Simulation summary

When iron on the silicon site (Fe(Si)) in 3C-silicon carbide (q = +1, S = 1/2, n_def = 1 × 10²⁰ cm⁻³, no scattering by free electrons or holes) is calculated with r2SCAN + T-matrix and Boltzmann transport (remark: this method missed its lab check on dopants that give free carriers; the defect's scattering is probably a little low; leaves out scattering by the defect's spin or reorientation), the avg. phonon-defect relaxation rate 1/τ_def (f = 2 THz) is 0.14 ns⁻¹, the avg. phonon-defect relaxation rate 1/τ_def (f = 3 THz) is 0.82 ns⁻¹, the avg. phonon-defect relaxation rate 1/τ_def (f = 4 THz) is 3.7 ns⁻¹, the avg. phonon-defect relaxation rate 1/τ_def (f = 6 THz) is 130 ns⁻¹, the avg. phonon-defect relaxation rate 1/τ_def (f = 8 THz) is 120 ns⁻¹ and the avg. phonon-defect relaxation rate 1/τ_def (f = 12 THz) is 76 ns⁻¹.